Simulation summary

| Compound | Space group | System | Functional | Result |
|---|---|---|---|---|
| Bi₂LiPd | P3̄m1 | - | r2SCAN+rVV10 | bulk modulus B_0 47 GPa |
| Ni6Zn3In | P21/m | - | PBEsol | rigidity modulus 64 GPa; Young modulus 171 GPa |
| Sc3PdAl3Ge2 | P-62m | (10-10) surface | r2SCAN+rVV10 | surface formation energy 1.42 J/m² |
| Ir₂O₉Sr₃ | R3̄c | - | HSE06 | calculated bandgap energy 2.31 eV |